With RPBE//rev-vdW-DF2, we obtain for H2 on the (321) surface of molybdenum precovered with 10.8 fluorine atoms per nm² (1.11 nm² cell) (remark: a rough estimate, and no saddle) an energy required to push the molecule through the adsorbed layer, relative to the gas of 0.80 eV.
With RPBE//rev-vdW-DF2, we obtain for Ru/Si-terminated CsCl-type RuSi(110) precovered with 6.2 Cl per nm², with RuF5 adsorbed (0.97 nm² cell) (remark: the search may have missed a lower arrangement of the layer; a rough estimate, and no saddle) an energy required to push the molecule through the adsorbed layer, relative to the gas of 0.78 eV.